1. monoclinic HfO2, nitrogen-fluorine pair (NO–FO), charge +1, spin 1/2, on the O site with 3 Hf at a mean 2.08 Å and the O site with 3 Hf at a mean 2.08 Å, about C1 symmetry, nucleus: O with 3 Hf at 2.04 to 2.14 Å, 2.87 Å from the atom with the most spin: HSE06 hybrid DFT (remark: this charge is never the stable one) l = 1 component of the spin population in the atom's PAW sphere 0.023 electrons
2. alpha-quartz SiO2 (P3221), vacancy-zirconium pair (VO–ZrSi), charge +1, spin 1/2, about C1 symmetry, nucleus: O with 2 Si at 1.59 to 1.64 Å, 1.59 Å from the atom with the most spin: HSE06 hybrid DFT (remark: this charge is never the stable one) l = 1 component of the spin population in the atom's PAW sphere 0.043 electrons
3. α-Al2O3 (R-3c), oxygen-site nitrogen (NO), charge 0, spin 1/2, about C2 symmetry, nucleus: O with 4 Al at 1.86 to 2.02 Å, 2.69 Å from the atom with the most spin, mean of 2 alike: HSE06 hybrid DFT l = 1 component of the spin population in the atom's PAW sphere 0.031 electrons